Calculated properties

formula; symmetry; system; method; result
AsF12Ni3; Im-3m; -; r²SCAN; total magnetic moment per atom 0.3 Bohr magnetons per atom
Lu2GaScO6; P-6m2; +4.5% uniaxial strain along [1-100]; vdW-DF2; calculated bandgap energy 2.9 eV